Calculations on vanadium on the Al site in corundum (alumina) (charge 0, spin 1, about C3 symmetry, nucleus: Al with 6 O at 1.84 to 1.98 Å, 3.24 Å from the atom with the most spin, mean of 3 alike) with PBEsol on HSE06 geometries yield a quadrupole coupling constant CQ(²⁷Al) of 2.24 MHz and a ∫(ρ↑ − ρ↓) dV over the atom's Voronoi cell of 0.004 electrons.
Calculations on Ru_Al in w-aluminum nitride (charge 0, spin 1/2, about C1 symmetry, nucleus: Al with 4 N at 1.88 to 1.89 Å, 3.15 Å from the atom with the most spin) with PBEsol on HSE06 geometries yield a quadrupole coupling constant CQ(²⁷Al) of -1.75 MHz and a ∫(ρ↑ − ρ↓) dV over the atom's Voronoi cell of 0.009 electrons.